Relaxed structures from a DFT study of an O vacancy near the interface of amorphous Al2O3 on ZnO(11-20)

They can include metastable forms and reference structures, such as a clean host or a free molecule. Learned potentials proposed many of the starting structures, and made any amorphous part.

A reaction's end (Al50H2O138Zn64), relaxed in r2SCAN:
254
Lattice="11.2082 0 0 0 10.4233 0 0 0 24.4161" pbc="T T T"
Zn 7.518 2.703 0.26
O 3.919 7.166 0.535
O 9.644 1.739 0.597
Zn 3.807 5.165 0.64
O 7.546 10.055 0.599
Zn 9.539 10.202 0.593
O 7.53 4.617 0.698
Zn 1.845 2.622 0.799
O 1.845 4.627 0.76
O 9.45 7.282 0.83
Zn 1.968 7.92 0.773
Zn 7.618 7.94 0.824
O 1.974 9.82 0.809
Zn 3.722 0.068 0.944
O 3.764 2.075 0.864
Zn 9.287 5.253 0.938
O 6.713 2.094 2.189
Zn 6.718 0.139 2.308
Zn 10.329 2.529 2.259
O 4.717 4.656 2.301
Zn 6.625 5.213 2.257
Zn 4.814 7.814 2.268
O 4.867 9.803 2.341
O 10.367 9.776 2.345
O 1.022 1.975 2.4
Zn 4.871 2.69 2.404
O 10.392 4.528 2.367
O 1.109 7.187 2.434
O 6.669 7.211 2.361
Zn 10.462 7.82 2.423
Zn 1.016 10.41 2.36
Zn 1.019 5.234 2.479
O 9.466 1.971 3.935
Zn 7.607 2.633 3.854
O 7.576 4.605 3.916
O 3.899 7.215 3.914
O 7.605 9.801 3.899
O 3.897 1.976 3.954
Zn 2.019 2.58 3.989
O 2.014 4.56 4.01
Zn 3.862 5.239 3.969
Zn 9.45 5.177 3.999
O 9.479 7.158 3.996
Zn 2.034 7.846 4.027
Zn 7.615 7.816 3.969
O 2.019 9.816 3.983
Zn 3.895 10.415 3.961
Zn 9.471 10.417 3.968
O 6.71 1.967 5.508
Zn 10.428 2.573 5.548
Zn 6.708 10.41 5.547
O 1.092 1.959 5.61
Zn 4.845 2.597 5.566
O 4.816 4.577 5.562
O 10.428 4.551 5.586
Zn 1.082 5.186 5.633
Zn 6.687 5.202 5.551
O 1.098 7.166 5.625
O 6.699 7.179 5.594
Zn 4.836 7.804 5.554
Zn 10.433 7.789 5.596
O 4.841 9.779 5.555
O 10.423 9.77 5.576
Zn 1.08 10.405 5.602
Zn 7.662 2.559 7.128
O 7.645 4.537 7.139
O 7.651 9.753 7.147
O 3.917 1.949 7.173
O 9.529 1.927 7.185
Zn 2.047 2.57 7.221
O 2.037 4.548 7.229
Zn 3.899 5.181 7.198
Zn 9.515 5.155 7.229
O 9.514 7.135 7.211
O 3.913 7.158 7.176
Zn 2.043 7.781 7.241
Zn 7.65 7.779 7.209
O 2.036 9.759 7.197
Zn 3.903 10.393 7.167
Zn 9.517 10.371 7.229
O 4.867 9.745 8.75
O 6.757 1.91 8.761
Zn 10.481 2.52 8.801
Zn 4.898 2.562 8.766
O 4.849 4.541 8.806
O 10.463 4.499 8.828
Zn 6.72 5.158 8.752
O 6.733 7.134 8.847
Zn 4.865 7.773 8.788
Zn 10.475 7.751 8.808
O 10.458 9.727 8.841
Zn 1.105 10.38 8.821
Zn 6.741 10.351 8.792
O 1.154 1.937 8.864
Zn 1.119 5.134 8.873
O 1.134 7.118 8.868
Zn 7.741 2.503 10.345
O 7.679 4.484 10.31
Zn 3.901 10.381 10.339
O 9.6 1.827 10.43
O 3.995 1.941 10.383
Zn 3.925 5.138 10.438
O 3.961 7.116 10.407
O 9.566 7.066 10.407
O 2.051 9.715 10.389
O 7.706 9.682 10.357
Zn 2.125 2.542 10.482
O 2.053 4.534 10.494
Zn 9.553 5.074 10.487
Zn 7.703 7.716 10.456
Zn 2.095 7.75 10.457
Zn 9.581 10.254 10.55
O 4.933 9.736 11.877
O 6.809 1.833 12.006
Zn 10.658 2.37 11.993
Zn 4.908 2.503 12.045
Zn 6.815 5.089 11.98
Zn 4.888 7.748 12.035
O 1.33 1.79 12.143
O 10.542 4.347 12.068
O 4.913 4.521 12.09
Zn 10.482 7.609 12.062
Zn 1.208 10.243 12.135
Zn 6.822 10.219 12.068
Zn 1.176 5.097 12.223
O 6.74 7.07 12.212
O 1.237 7.161 12.224
O 10.538 9.592 12.196
O 8.018 4.143 13.121
O 9.238 6.516 13.175
O 8.094 9.255 13.177
O 2.683 9.421 13.192
O 9.319 1.547 13.398
O 3.766 1.619 13.362
Al 7.769 2.454 13.39
O 2.494 4.181 13.403
O 3.775 6.795 13.379
Al 4.177 10.329 13.467
Al 9.674 4.835 13.629
Al 4.033 5.047 13.609
Al 7.86 7.552 13.565
Al 2.312 7.768 13.569
Al 2.208 2.392 13.765
Al 9.612 9.934 13.897
O 0.232 5.565 14.327
O 0.591 2.887 14.352
O 5.588 9.989 14.382
O 11.12 0.272 14.584
O 6.79 2.021 14.781
Al 10.411 1.955 14.82
O 9.958 8.346 14.843
O 4.969 4.257 14.877
O 9.53 3.732 15.071
O 1.386 8.132 15.082
Al 11.165 7.082 15.154
Al 6.817 0.279 15.34
Al 1.324 4.372 15.258
O 7.55 7.301 15.315
O 8.582 10.415 15.509
O 2.451 0.41 15.674
O 2.776 5.573 15.671
Al 1.021 9.878 15.688
O 2.541 3.012 15.767
Al 6.136 3.232 15.915
Al 3.797 4.182 16.276
O 4.947 7.697 16.301
Al 8.987 7.815 16.286
O 6.853 4.896 16.473
O 10.181 1.849 16.593
Al 6.408 6.653 16.59
O 10.316 6.653 16.64
Al 10.054 3.606 16.747
O 0.413 4.407 16.846
Al 3.173 1.524 16.851
O 4.66 2.701 16.93
O 6.332 -0.001 17.002
Al 3.457 6.759 16.968
Al 9.498 0.223 17.076
O 11.15 9.778 17.19
O 7.234 2.569 17.29
O 4.491 5.373 17.532
Al 5.036 9.125 17.592
O 1.749 6.818 17.72
O 8.854 8.834 17.719
O 3.942 0.08 17.834
Al 7.461 4.183 17.937
Al 0.212 5.917 17.981
O 9.196 4.348 18.134
Al 6.986 1.113 18.246
O 2.146 1.604 18.427
O 3.867 7.941 18.413
O 8.68 0.747 18.609
Al 7.533 8.099 18.734
Al 11.053 9.026 18.826
O 2.776 4.134 18.934
Al 1.324 3.034 19.14
Al 4.504 4.479 19.073
O 10.708 7.288 19.13
Al 2.345 7.663 19.148
O 6.16 9.223 19.131
Al 2.819 0.126 19.172
O 6.277 4.104 19.246
O 1.601 9.246 19.303
O 10.869 2.36 19.401
O 0.374 4.73 19.38
H 5.85 6.401 19.698
H 5.236 6.822 19.679
Al 9.978 3.929 19.752
O 6.278 1.465 19.945
Al 9.67 1.243 20.093
O 10.361 9.93 20.196
O 8.628 2.772 20.306
O 8.082 7.679 20.401
O 2.208 6.63 20.491
Al 5.693 10.267 20.478
Al 6.957 3.093 20.579
Al 9.756 6.961 20.62
Al 2.344 4.785 20.705
O 3.889 10.3 20.66
O 4.201 4.654 20.837
O 1.74 3.035 20.914
O 9.469 5.22 20.895
O 6.868 4.377 21.827
O 11.01 7.628 21.759
O 6.626 9.635 21.842
O 1.361 0.148 22.045
O 10.114 1.159 21.98
Al 10.861 9.911 21.954
Al 1.589 7.094 22.135
Al 7.075 7.773 22.086
Al 1.627 1.949 22.232
Al 5.274 5.056 22.158
O 5.427 6.814 22.197
Al 3.118 10.101 22.346
O 1.817 5.275 22.38
Al 8.649 4.938 22.498
O 2.918 8.265 22.545
O 3.284 1.562 22.741
O 8.476 6.803 22.733
O 8.773 3.294 23.106
Al 10.1 2.251 23.379
Al 4.563 7.914 23.43
O 10.146 9.219 23.444
O 0.654 2.741 23.524
O 4.615 4.153 23.549
Al 10.205 7.365 23.54
O 6.114 1.564 23.623
O 10.28 5.322 23.592
O 4.503 9.8 23.584
Al 6.349 10.148 23.613
Al 4.538 2.377 23.692
Al 0.825 5.101 23.786
O 6.384 8.241 23.809
O 0.853 6.994 23.915

A reaction's end (Al50H2O138Zn64), relaxed in r2SCAN:
254
Lattice="11.2082 0 0 0 10.4233 0 0 0 24.4161" pbc="T T T"
Zn 7.532 2.74 0.274
O 3.929 7.203 0.522
O 9.636 1.782 0.59
Zn 3.825 5.206 0.627
O 7.554 10.089 0.625
Zn 9.545 10.242 0.605
O 1.855 4.677 0.721
O 7.554 4.65 0.708
Zn 1.839 2.672 0.786
Zn 1.982 7.962 0.761
Zn 7.631 7.967 0.832
O 1.99 9.865 0.804
O 3.766 2.143 0.87
Zn 9.31 5.294 0.95
O 9.471 7.325 0.85
Zn 3.73 0.134 0.966
O 6.717 2.122 2.211
Zn 6.724 0.168 2.333
Zn 10.332 2.554 2.261
O 4.727 4.688 2.29
Zn 6.638 5.238 2.264
Zn 4.821 7.844 2.259
Zn 1.03 0.018 2.359
O 1.028 2.007 2.388
Zn 4.878 2.722 2.418
O 10.409 4.551 2.372
O 1.125 7.215 2.421
O 6.676 7.235 2.363
Zn 10.482 7.855 2.441
O 4.871 9.834 2.35
O 10.381 9.812 2.351
Zn 1.036 5.262 2.458
O 9.474 1.987 3.939
Zn 7.614 2.649 3.875
O 7.588 4.622 3.922
O 3.908 7.232 3.904
O 7.616 9.812 3.911
Zn 3.901 0.007 3.977
Zn 9.481 0.01 3.979
O 3.9 1.991 3.96
Zn 2.021 2.595 3.987
O 2.022 4.577 3.993
Zn 9.463 5.19 4.004
Zn 3.871 5.255 3.965
O 9.491 7.172 3.998
Zn 7.625 7.827 3.973
Zn 2.044 7.86 4.024
O 2.025 9.831 3.984
O 6.713 1.969 5.522
Zn 4.841 7.806 5.548
O 1.097 1.96 5.607
Zn 4.845 2.597 5.58
Zn 10.433 2.574 5.559
O 4.82 4.577 5.556
O 10.435 4.552 5.59
Zn 1.091 5.186 5.624
Zn 6.691 5.202 5.557
O 1.106 7.166 5.617
O 6.703 7.179 5.59
Zn 10.442 7.79 5.603
O 4.845 9.782 5.57
O 10.432 9.771 5.582
Zn 1.089 10.406 5.611
Zn 6.713 10.412 5.556
Zn 7.664 2.547 7.148
O 7.648 4.525 7.141
O 7.659 9.742 7.149
O 3.919 1.936 7.185
O 9.531 1.916 7.193
Zn 2.047 2.555 7.229
O 2.04 4.532 7.218
Zn 9.518 5.141 7.234
Zn 3.903 5.165 7.2
O 3.913 7.143 7.16
O 9.518 7.123 7.209
Zn 2.046 7.767 7.242
Zn 7.656 7.766 7.205
O 2.041 9.746 7.205
Zn 3.907 10.38 7.19
Zn 9.525 10.36 7.237
O 6.754 1.89 8.781
Zn 4.888 2.53 8.793
Zn 10.48 2.494 8.817
O 4.848 4.509 8.805
O 10.463 4.472 8.83
Zn 6.717 5.126 8.758
O 6.73 7.104 8.829
Zn 10.477 7.727 8.81
Zn 4.865 7.75 8.77
O 4.866 9.724 8.779
O 10.468 9.704 8.845
Zn 1.122 10.349 8.843
Zn 6.739 10.334 8.785
O 1.154 1.907 8.87
Zn 1.119 5.107 8.864
O 1.132 7.092 8.862
O 7.686 4.448 10.312
O 7.706 9.646 10.341
O 9.587 1.791 10.442
O 3.99 1.882 10.407
Zn 7.731 2.471 10.375
Zn 3.925 5.101 10.443
O 9.553 7.034 10.399
O 3.959 7.081 10.371
Zn 7.692 7.679 10.434
O 2.063 9.659 10.408
Zn 3.915 10.32 10.397
Zn 2.123 2.511 10.491
O 2.049 4.5 10.479
Zn 9.56 5.039 10.495
Zn 2.087 7.688 10.47
Zn 9.583 10.219 10.547
Zn 10.642 2.314 12.011
Zn 6.821 5.037 11.981
Zn 4.865 7.685 12.022
O 4.947 9.678 11.965
Zn 6.831 10.188 12.039
O 1.31 1.723 12.136
O 6.805 1.786 12.051
Zn 4.888 2.422 12.081
O 10.531 4.287 12.075
O 4.94 4.433 12.066
Zn 10.459 7.577 12.057
Zn 1.22 10.174 12.15
Zn 1.169 5.048 12.224
O 6.726 7.025 12.192
O 1.181 7.117 12.23
O 10.534 9.566 12.198
O 8.009 4.093 13.143
O 8.087 9.225 13.15
O 9.219 6.456 13.162
O 3.658 6.644 13.182
O 2.676 9.348 13.234
O 2.506 4.063 13.302
O 3.738 1.527 13.398
O 9.305 1.48 13.436
Al 7.761 2.409 13.441
Al 7.86 7.523 13.516
Al 9.666 4.775 13.646
Al 4.011 4.955 13.551
Al 2.298 7.687 13.572
Al 4.171 10.246 13.561
Al 2.184 2.343 13.724
Al 9.605 9.905 13.884
O 0.17 5.461 14.349
O 0.568 2.81 14.357
O 11.115 0.21 14.63
O 5.537 9.961 14.561
O 9.945 8.293 14.79
Al 10.391 1.891 14.866
O 6.802 2.026 14.864
O 4.932 4.224 14.872
O 9.507 3.659 15.103
Al 11.129 7.004 15.131
O 1.361 8.034 15.089
Al 1.213 4.246 15.337
O 7.501 7.303 15.261
Al 6.799 0.294 15.427
O 8.549 10.323 15.527
O 2.601 5.401 15.641
O 4.562 7.263 15.615
Al 0.999 9.783 15.734
O 2.466 0.235 15.837
O 2.515 2.885 15.775
Al 6.155 3.29 15.973
Al 6.066 6.633 16.131
Al 8.955 7.812 16.214
Al 3.736 4.116 16.255
O 6.795 5.019 16.425
O 10.112 1.767 16.628
O 10.261 6.63 16.622
Al 3.323 6.7 16.742
Al 9.934 3.523 16.82
Al 3.169 1.475 16.892
O 0.328 4.308 16.923
O 4.669 2.71 16.962
O 6.378 0.147 17.13
Al 9.43 0.133 17.116
O 11.066 9.676 17.218
H 6.269 7.9 17.322
O 7.313 2.797 17.352
O 4.407 5.38 17.472
O 1.706 6.804 17.684
O 8.636 8.725 17.664
Al 5.144 9.256 17.743
O 4.033 0.18 17.986
Al 7.435 4.533 17.983
Al 0.153 5.917 17.99
O 3.902 7.965 18.065
O 9.203 4.448 18.172
Al 7.041 1.334 18.285
O 2.102 1.588 18.444
H 7.467 6.404 18.498
O 8.665 0.725 18.651
O 2.736 4.123 18.878
Al 7.508 8.095 18.877
Al 11.174 9.028 18.884
Al 4.456 4.488 19.013
Al 2.478 7.669 19.017
Al 1.298 3.044 19.113
O 10.676 7.325 19.12
Al 2.844 0.195 19.255
O 6.227 4.186 19.252
O 1.712 9.238 19.278
O 6.12 9.168 19.295
O 10.834 2.427 19.369
O 0.396 4.795 19.452
Al 9.966 3.994 19.781
O 6.287 1.545 19.967
Al 9.68 1.283 20.098
O 10.444 9.988 20.18
O 8.622 2.819 20.308
O 2.262 6.72 20.421
O 8.141 7.826 20.519
Al 5.722 10.353 20.545
Al 6.956 3.19 20.572
Al 2.268 4.85 20.618
Al 9.771 7.021 20.635
O 3.915 10.366 20.725
O 4.157 4.77 20.765
O 1.738 3.057 20.888
O 9.45 5.289 20.918
O 11.032 7.71 21.744
O 6.854 4.451 21.828
O 6.661 9.735 21.906
O 1.373 0.194 22.045
O 10.106 1.188 21.972
Al 10.876 9.943 21.96
Al 5.245 5.141 22.088
O 5.444 6.904 22.136
Al 1.611 7.163 22.077
Al 7.1 7.853 22.133
Al 1.635 2 22.226
O 1.763 5.344 22.298
Al 3.124 10.156 22.389
Al 8.635 5 22.527
O 2.932 8.316 22.543
O 3.283 1.619 22.764
O 8.473 6.85 22.797
O 8.775 3.343 23.095
Al 10.095 2.293 23.368
Al 4.572 7.964 23.421
O 0.649 2.775 23.511
O 4.596 4.226 23.495
O 10.158 9.263 23.455
O 10.289 5.373 23.6
Al 10.219 7.411 23.559
O 4.507 9.851 23.612
O 6.11 1.625 23.665
Al 4.54 2.452 23.696
Al 6.35 10.209 23.658
Al 0.837 5.173 23.752
O 6.377 8.28 23.833
O 0.872 7.051 23.889

A reaction's end (Al50H2O138Zn64), relaxed in r2SCAN:
254
Lattice="11.2082 0 0 0 10.4233 0 0 0 24.4161" pbc="T T T"
Zn 7.515 2.703 0.265
O 3.918 7.163 0.516
O 9.618 1.751 0.594
Zn 3.806 5.164 0.621
O 7.531 10.055 0.606
Zn 9.524 10.211 0.6
O 7.525 4.617 0.697
Zn 1.838 2.627 0.793
O 1.839 4.629 0.75
O 9.438 7.284 0.835
Zn 1.969 7.922 0.767
Zn 7.605 7.941 0.828
O 1.974 9.823 0.806
Zn 3.718 0.083 0.94
O 3.762 2.093 0.856
Zn 9.279 5.256 0.944
O 6.707 2.095 2.193
Zn 6.708 0.141 2.318
Zn 10.323 2.531 2.257
O 4.71 4.661 2.289
Zn 6.62 5.215 2.257
Zn 4.804 7.815 2.257
O 4.857 9.805 2.336
O 10.361 9.782 2.344
O 1.016 1.976 2.393
Zn 4.866 2.696 2.403
O 10.39 4.53 2.367
O 1.106 7.191 2.429
O 6.66 7.211 2.366
Zn 10.459 7.825 2.424
Zn 1.012 10.409 2.356
Zn 1.018 5.238 2.474
O 9.463 1.973 3.935
Zn 7.603 2.634 3.858
O 7.574 4.607 3.915
O 3.895 7.217 3.908
O 7.601 9.801 3.903
O 3.892 1.977 3.951
Zn 2.014 2.58 3.985
O 2.01 4.561 4.004
Zn 3.859 5.241 3.963
Zn 9.448 5.179 4
O 9.477 7.16 3.996
Zn 2.031 7.847 4.025
Zn 7.611 7.816 3.972
O 2.014 9.817 3.981
Zn 3.89 10.415 3.961
Zn 9.467 10.418 3.971
O 6.708 1.968 5.51
Zn 10.426 2.573 5.548
O 1.09 1.96 5.608
Zn 4.841 2.597 5.564
O 4.813 4.578 5.556
O 10.427 4.552 5.586
Zn 1.082 5.185 5.632
Zn 6.685 5.201 5.552
O 1.097 7.165 5.624
O 6.697 7.178 5.597
Zn 4.833 7.803 5.551
Zn 10.432 7.789 5.598
O 4.838 9.778 5.553
O 10.421 9.77 5.577
Zn 1.078 10.405 5.603
Zn 6.705 10.41 5.552
Zn 7.662 2.557 7.132
O 7.645 4.537 7.138
O 3.918 1.948 7.173
O 9.529 1.927 7.186
Zn 2.047 2.569 7.221
O 2.038 4.546 7.228
Zn 3.901 5.179 7.199
Zn 9.515 5.154 7.231
O 9.514 7.134 7.212
O 3.913 7.157 7.175
Zn 2.043 7.78 7.241
Zn 7.65 7.777 7.212
O 2.036 9.758 7.197
O 7.65 9.752 7.15
Zn 3.903 10.391 7.169
Zn 9.516 10.37 7.232
O 6.759 1.908 8.766
Zn 10.483 2.518 8.802
Zn 4.899 2.56 8.767
O 4.851 4.54 8.807
O 10.467 4.497 8.828
Zn 6.722 5.156 8.755
Zn 10.477 7.748 8.81
Zn 4.867 7.769 8.788
O 4.867 9.742 8.75
O 10.459 9.724 8.842
Zn 6.742 10.348 8.799
Zn 1.107 10.377 8.824
O 1.157 1.934 8.865
Zn 1.123 5.131 8.876
O 1.137 7.116 8.869
O 6.735 7.133 8.851
O 7.683 4.479 10.31
Zn 3.905 10.377 10.343
O 9.603 1.824 10.431
O 4.001 1.938 10.385
Zn 7.743 2.498 10.352
Zn 3.931 5.133 10.444
O 3.965 7.111 10.408
O 9.568 7.063 10.409
O 2.054 9.712 10.391
O 7.706 9.681 10.364
Zn 2.129 2.538 10.485
O 2.059 4.529 10.495
Zn 9.558 5.071 10.489
Zn 2.099 7.747 10.459
Zn 7.705 7.716 10.46
Zn 9.583 10.25 10.553
O 4.937 9.73 11.88
O 6.815 1.832 12.017
Zn 10.663 2.366 11.993
Zn 4.914 2.5 12.048
Zn 6.82 5.085 11.981
Zn 4.891 7.744 12.036
O 1.336 1.788 12.146
O 10.551 4.343 12.067
O 4.921 4.517 12.099
Zn 10.488 7.605 12.063
Zn 1.214 10.24 12.14
Zn 6.825 10.217 12.083
Zn 1.187 5.092 12.227
O 6.744 7.065 12.215
O 1.243 7.157 12.226
O 10.544 9.588 12.195
O 8.025 4.143 13.121
O 9.245 6.512 13.178
O 8.102 9.244 13.177
O 2.689 9.417 13.194
O 9.323 1.542 13.398
O 3.773 1.617 13.363
Al 7.775 2.456 13.402
O 2.507 4.179 13.409
O 3.781 6.792 13.381
Al 4.183 10.327 13.471
Al 9.683 4.831 13.628
Al 4.047 5.047 13.623
Al 7.864 7.543 13.569
Al 2.318 7.764 13.572
Al 2.218 2.389 13.773
Al 9.616 9.929 13.896
O 0.237 5.56 14.331
O 0.598 2.884 14.354
O 5.605 10.004 14.377
O 11.128 0.265 14.579
Al 10.42 1.946 14.816
O 6.799 2.038 14.8
O 9.962 8.343 14.844
O 4.999 4.282 14.902
O 9.536 3.721 15.065
O 1.389 8.127 15.083
Al 11.169 7.076 15.158
Al 1.333 4.369 15.26
O 7.552 7.287 15.321
Al 6.822 0.293 15.353
O 8.587 10.416 15.51
O 2.46 0.407 15.664
O 2.781 5.566 15.676
Al 1.029 9.873 15.686
O 2.554 3.005 15.76
Al 6.16 3.248 15.952
Al 3.804 4.178 16.28
O 4.928 7.692 16.291
Al 8.991 7.816 16.282
O 10.198 1.84 16.59
O 6.864 4.91 16.572
O 10.315 6.649 16.645
Al 6.398 6.671 16.605
Al 10.065 3.596 16.739
Al 3.18 1.514 16.847
O 0.421 4.406 16.848
O 4.663 2.696 16.935
Al 3.46 6.75 16.979
O 6.34 10.407 17.011
Al 9.507 0.224 17.077
O 11.163 9.777 17.189
O 7.245 2.55 17.308
O 4.484 5.365 17.552
Al 5.04 9.104 17.604
O 1.755 6.821 17.728
O 8.874 8.841 17.713
O 3.943 0.064 17.831
Al 7.465 4.145 18.024
Al 0.219 5.914 17.987
O 9.225 4.295 18.13
Al 6.979 1.096 18.267
O 2.143 1.583 18.419
O 3.9 7.912 18.437
O 8.68 0.735 18.616
Al 7.538 8.189 18.741
Al 11.067 9.022 18.825
O 2.747 4.104 18.909
H 7.515 5.978 18.915
Al 1.321 3.004 19.141
Al 4.465 4.419 19.059
O 10.703 7.285 19.132
Al 2.823 0.117 19.17
Al 2.369 7.662 19.154
O 6.15 9.252 19.154
O 6.176 3.947 19.253
O 1.612 9.24 19.301
O 10.87 2.35 19.424
O 0.388 4.727 19.398
H 7.739 5.535 19.502
Al 9.989 3.926 19.757
O 6.293 1.428 19.983
Al 9.662 1.236 20.099
O 10.373 9.93 20.191
O 8.614 2.782 20.296
O 8.105 7.759 20.41
O 2.163 6.642 20.49
Al 5.677 10.263 20.51
Al 6.936 3.051 20.612
Al 9.758 6.989 20.63
Al 2.294 4.802 20.676
O 3.876 10.303 20.671
O 4.165 4.734 20.797
O 1.749 3.03 20.913
O 9.481 5.235 20.897
O 6.859 4.396 21.801
O 11.005 7.663 21.768
O 6.626 9.646 21.863
O 10.086 1.146 21.981
Al 10.852 9.899 21.956
O 1.347 0.151 22.056
Al 5.261 5.088 22.108
O 5.436 6.85 22.128
Al 1.575 7.099 22.137
Al 7.081 7.798 22.08
Al 1.619 1.951 22.234
O 1.784 5.276 22.367
Al 3.103 10.103 22.353
Al 8.646 4.947 22.496
O 2.909 8.265 22.544
O 3.275 1.565 22.747
O 8.476 6.813 22.722
O 8.758 3.296 23.087
Al 10.081 2.25 23.371
Al 4.562 7.917 23.41
O 0.636 2.739 23.519
O 4.608 4.172 23.508
Al 10.194 7.374 23.55
O 10.133 9.226 23.457
O 6.106 1.574 23.619
O 10.265 5.325 23.595
O 4.496 9.802 23.582
Al 6.338 10.152 23.624
Al 4.533 2.395 23.68
Al 0.811 5.103 23.782
O 6.374 8.229 23.81
O 0.841 6.997 23.917
